{"compound": "elementary step CH3C(CH2)CHC(CH3)CH2O* + O* → CH3C(CH)CHC(CH3)CH2O* + OH* on Ru(0001)", "method": "rev-vdW-DF2", "remark": "this method missed its lab check", "ETS − EIS, with the reactants adsorbed separately as the initial state [eV]": 1.44}
{"compound": "amorphous SiO2 with 4.1 F per nm²", "system": "ligand transfer F* + HCl → Cl* + HF, which hands Cl to a top Si atom (originally bonded to 3 O and 1 F), 1.45 nm² cell", "method": "transition-state theory on r2SCAN+rVV10", "remark": "this method missed its lab check on barriers; one patch of a glass that a learned potential made", "log10 of the pseudo-first-order rate constant in s⁻¹ per free site, from the gas at 1 Torr and 150 °C": -16.0, "log10 of the pseudo-first-order rate constant in s⁻¹ per free site, from the gas at 1 Torr and 250 °C": -12.4, "log10 of the pseudo-first-order rate constant in s⁻¹ per free site, from the gas at 1 Torr and 350 °C": -9.9, "log10(k/s⁻¹) from the adsorbed state at 150 °C": -9.7, "log10(k/s⁻¹) from the adsorbed state at 250 °C": -5.6, "log10(k/s⁻¹) from the adsorbed state at 350 °C": -2.8}
{"compound": "gas-phase reaction Mo(N(CH3)2)4 → MoH(N(CH3)2)3 + CH3NCH2", "method": "PBE0-D3(BJ)", "size of the transition state's single imaginary frequency [cm-1]": 635, "dTS(C-H), breaking bond [angstrom]": 1.666, "dTS(Mo-N), breaking bond [angstrom]": 1.951, "Mo–H distance in the transition state, forming bond [angstrom]": 1.722}
{"compound": "wurtzite-structure Zn0.67Mg0.33O with 4.17% cation-site occupancy by scandium and 2.08% charge-compensating metal-site vacancies", "system": "stress-free, Zn29Mg16Sc2O48 SQS supercell, one configuration", "method": "r2SCAN", "remark": "not checked against measurements; functionals disagree widely", "thickness-mode electromechanical coupling coefficient kt² [%]": 21.0}
{"compound": "isolated neutral N–K atom pair", "system": "different orbitals for different spins, lowest state found", "method": "scalar-relativistic LDA", "remark": "unlike r2SCAN's", "number of unpaired electrons (nα − nβ) at r = 0.2 Å": 0.00, "number of unpaired electrons (nα − nβ) at r = 0.25 Å": 0.00, "number of unpaired electrons (nα − nβ) at r = 0.3 Å": 0.00}
{"compound": "reaction [Cu(C2H3N3)(H2O)5]²⁺ ⇌ [Cu(C2H2N3)(H2O)5]⁺ + H⁺ in aqueous solution", "system": "ligand, in any protonation state: 1,2,4-triazole", "method": "ωB97M-V/SMD//B3LYP-D4 with no outer waters and a literature proton hydration energy", "remark": "this method missed its lab check; the method's mean absolute error on like measurements is 4.1 log units", "pK_a at 25 °C": 3.9, "standard reaction free energy ΔG° at 25 °C [kJ mol⁻¹]": 22.1}
{"compound": "Ag_Sn in free-standing monolayer 1T-SnS2", "method": "HSE06", "remark": "such sites, shapes and spins missed their lab check", "total spin moment, charge state +2 [μ_B]": 1, "distance from Ag to the nearest S atom, charge state q = +2 [angstrom]": 2.40, "Bader charge on Ag (q = +2) [e]": 0.56, "total spin moment, charge state +1 [μ_B]": 0.0, "distance from Ag to the nearest S atom, charge state q = +1 [angstrom]": 2.38, "Bader charge on Ag (q = +1) [e]": 0.55}
{"compound": "ordered Hf0.5Zr0.5O2", "space_group": "Pc", "system": "defect pair of an O-site vacancy and an O-site vacancy, polar orthorhombic phase, Hf and Zr in alternate (001) planes, charge +1, spin 1/2, on the O site with 1 Hf and 2 Zr at a mean 2.11 Å and the O site with 2 Hf and 2 Zr at a mean 2.19 Å, about C1 symmetry, nucleus: O with 2 Hf at 2.06 to 2.11 Å and 1 Zr at 2.11 Å, 3.29 Å from the atom with the most spin", "method": "HSE06", "¹⁷O HFC principal value Aii (lowest in magnitude) [MHz]": -2.80, "¹⁷O HFC principal value Aii (second largest in magnitude) [MHz]": -3.04, "¹⁷O principal hyperfine coupling constant (largest in magnitude) [MHz]": -14.0, "core contribution to the ¹⁷O Fermi contact term [MHz]": 2.83}
{"compound": "amorphous-phase InGaZnO4", "system": "In atom (bonded to 7 O; to 6 O without the defect; 3.08 Å from the defect) at interstitial H (charge -1; as a hydroxyl; nearest metals In at 2.4 Å, Zn at 2.5 Å, Ga at 2.6 Å, Zn at 2.9 Å and In at 3.0 Å)", "method": "LAK on r2SCAN geometries", "remark": "such values missed their lab check, which had only other elements; a learned potential made the glass; the structure isn't a minimum in HSE06; it may ionize in a larger cell; metals trap two of the electrons, and in HSE06 such forms are almost never as stable as charge +1; the sign means little, as η is near 1", "¹¹⁵In quadrupolar coupling constant C_Q [MHz]": 295}
{"compound": "SiO2/Si3N4", "system": "N atom (bonded to 3 Si at 1.70 to 1.79 Å; 3.4 Å from the defect's centre; 3.7 Å into the amorphous Si3N4 from the interface) at a Si dangling bond (backed by two N and one O) (charge 0; spin moment 1 μB; 0.7 Å into the amorphous Si3N4 from the interface) in a stack", "method": "r2SCAN ΔSCF on HSE06 geometries", "remark": "atoms' shifts narrowly missed their lab check; one small model of the interface; the mean of any spin-split line", "N 1s core-level shift (CLS) referenced to the same atom in the defect-free cell [eV]": 0.00}
{"compound": "pseudomorphic Co/Pd(100)", "method": "rev-vdW-DF2", "remark": "the same calculation in r2SCAN+rVV10 missed its lab check on wetting", "layer 1 addition energy per atom, relative to the equilibrium bulk metal (negative: wets) [eV]": 0.54, "differential formation energy per atom of monolayer 2 (reference: unstrained bulk metal) [eV]": -0.04, "differential formation energy per atom of monolayer 3 (reference: unstrained bulk metal) [eV]": 0.20, "γ(1 ML/substrate) − γ(bare substrate), with μ_metal = E_bulk [J/m²]": 1.12, "−E_ads per atom for the first monolayer, relative to free atoms (positive = bound) [eV]": 4.63, "first-monolayer subsurface energy relative to the surface overlayer, per atom (negative if burial is favoured) [eV]": -0.60}
{"compound": "initial complex formed between Pt(CH3)2(CO) and HCl in the gas phase before the oxidative-addition step that yields PtH(CH3)2Cl(CO)", "system": "multiplicity = 1", "method": "r2SCAN-D4//ωB97X-D3(BJ)", "remark": "not checked against measurements", "enthalpy relative to the separated reactants at 298 K [kJ mol⁻¹]": -42.2}
{"compound": "surface reaction CNH_ads → CN_ads + H_ads on CoSi2(110), Co/Si termination", "method": "optB88-vdW//rev-vdW-DF2", "remark": "the same calculation in rev-vdW-DF2 missed its lab check", "reaction barrier measured from the adsorbed reactant [eV]": 0.90}
{"compound": "zinc-blende SiGe", "space_group": "F-43m", "system": "vacancy of Ge, an ordered alloy, charge -3, spin 1/2, about C2v symmetry, nucleus: Ge with 4 Si at 2.40 to 2.43 Å, 6.51 Å from the atom with the most spin, mean of 2 alike", "method": "DD-PBE0 on HSE06 geometries", "remark": "a lower, rearranged state exists; the state is in doubt", "N↑ − N↓ in the atom's Voronoi cell [electrons]": 0.016}
{"compound": "SiCH2CHCH2 adsorbed on Ni/Si-terminated NiSi(111)", "method": "r2SCAN+rVV10//rev-vdW-DF2", "remark": "the same calculation in rev-vdW-DF2 missed its lab check; a pose that displaces a surface atom is lower", "reaction energy to form it from the gases CH4, SiH4 and H2 [eV]": 1.36}
{"compound": "hexagonal lanthanum(III) oxide", "space_group": "P-3m1", "system": "N on the O site, charge 0, spin 1/2, on the O site with 6 La at a mean 2.73 Å, about D3d symmetry, nucleus: La with 7 O at 2.36 to 2.74 Å, 4.78 Å from the atom with the most spin, mean of 6 alike", "method": "DD-PBE0 on HSE06 geometries", "remark": "the isotropic part lacks core polarization", "A_iso(¹³⁹La) [MHz]": 0.53, "b(¹³⁹La) (A∥ = a_iso + 2b) [MHz]": 0.22}
{"compound": "gaseous GaBr⁻", "system": "doublet, anion of: gallium monobromide", "method": "ωB97X-D3(BJ)", "Hirshfeld charge q(Ga) [e]": -0.49, "Hirshfeld charge q(Br) [e]": -0.51, "Ga Hirshfeld spin population": 0.93, "Br Hirshfeld spin population": 0.07}
{"compound": "N2H4* → 2 NH2* on F-precovered Ir(111) (13.6 F/nm²)", "system": "lateral cell area: 1.03 nm²", "method": "harmonic transition-state theory on RPBE//rev-vdW-DF2", "remark": "no saddle, and the path may rise further", "log10 of the forward rate constant in s⁻¹ at 200 °C": 5.6, "log10 of the forward rate constant in s⁻¹ at 300 °C": 7.1, "log10 of the forward rate constant in s⁻¹ at 400 °C": 8.1, "log10 of the backward rate constant in site⁻¹ s⁻¹ at 300 °C and unit coverages": 9.0}
{"compound": "bare Mo(110) against amorphous Si3N4 having 4.3 NH2 and 4.3 NH sites per nm²", "system": "initial uptake of bis(tert-butylimido)bis(dimethylamido)molybdenum after the inhibitor bis(dimethylamino)dimethylsilane (100 Pa; a layer with a one-molecule gap in each cell wherever it stays), P_prec = 10 Pa", "method": "transition-state theory on r2SCAN+rVV10 (no better than guessing on published processes)", "remark": "this method missed its lab check on sticking probabilities; first steps on ideal surfaces, not a film's selectivity; one patch of a glass that a learned potential made; the limits are for a further step that takes 1 s or no time; the slab has a lower form; this approach missed its lab check on selectivity; uptake on Mo(110) is rough", "lower limit of log10 r_uptake(Mo(110)) − log10 r_uptake(Si3N4) at 250 °C": 3.0, "lower limit of log10 r_uptake(Mo(110)) − log10 r_uptake(Si3N4) at 350 °C": 0.3, "upper limit of log10 of the uptake rate on Mo(110) over that on Si3N4 at 250 °C": 5.5, "upper limit of log10 of the uptake rate on Mo(110) over that on Si3N4 at 350 °C": 6.0}
{"compound": "polar orthorhombic (Pca21) Hf0.5Zr0.5O2 with La on 6.25% of the cation sites and compensating vacancies on 1.56% of the O sites", "system": "ε = +1% (biaxial), (111) film, Hf15Zr15La2O63 SQS supercell, uniform P reversal, oxygen moving across the cation planes via a Pbcm structure", "method": "r2SCAN+rVV10", "remark": "not checked against measurements", "ferroelectric switching energy barrier [meV per formula unit]": 141.4, "E_reversed − E_initial (dopants fixed in place) [meV per formula unit]": 2.8, "ferroelectric polarization Ps along c, half of the total reversal 2P_s [μC/cm²]": 66.8, "Ps along the film normal [μC/cm²]": 38.4}
{"compound": "Si(100)-(2×1), with one NH2 and one H on each dimer, and every NH2 on the same side of the row", "system": "C atom (bonded to 3 H and In; one of 3 alike) of intact adsorbed InMe3, coverage 0.85 per nm²", "method": "HSE06 ΔSCF on r2SCAN+rVV10 geometries", "remark": "its lab check passed, but had no case like this", "EB(C 1s) (adsorbate-free surface E_vac = 0, calibrated to one experimental line) [eV]": 287.38}
{"compound": "α-quartz germanium oxide", "space_group": "P3_121", "system": "Y on the Ge site", "method": "DD-RSH-CAM", "shortest Y–O separation, defect charge +3 [angstrom]": 1.99, "Δr(Y) from the lattice site, q = +3 [angstrom]": 1.97, "shortest Y–O separation, defect charge 0 [angstrom]": 2.04, "Δr(Y) from the lattice site, q = 0 [angstrom]": 0.79, "shortest Y–O separation, defect charge -1 [angstrom]": 2.08, "Δr(Y) from the lattice site, q = -1 [angstrom]": 0.23}
{"compound": "amorphous In-Zn-O with In:Zn = 1:3", "system": "O atom (bonded to 4 Zn; 3.32 Å from the defect) at interstitial H (charge -1; as H on metal; nearest metals Zn at 1.7 Å, Zn at 1.7 Å, Zn at 2.5 Å, Zn at 2.7 Å and Zn at 2.8 Å)", "method": "r2SCAN", "remark": "such values missed their lab check; a learned potential made the glass; usually not the lowest form at this charge", "nuclear quadrupole coupling constant C_Q of ¹⁷O [MHz]": 1.79, "quadrupolar asymmetry": 0.88}
{"compound": "amorphous In-Ga-Zn oxide (In:Ga:Zn = 10:1:1)", "system": "In atom (bonded to 5 O; to 6 O without the defect; 2.71 Å from the defect) at an O vacancy (charge +2; the missing O was bonded to 4 In; nearest metals In at 2.1 Å, In at 2.3 Å, In at 2.7 Å, In at 2.9 Å and In at 3.2 Å)", "method": "r2SCAN", "remark": "not checked against measurements; a learned potential made the glass; without the cell's charged background, about 0.2 eV higher per unit of positive charge; with the core hole its sign may differ", "In 1s XPS binding energy shift (initial-state approximation) referenced to the mean of all In sites in the defect-free film [eV]": 0.04, "In 1s binding energy shift without final-state effects, relative to the same atom in the absence of the defect [eV]": 0.09}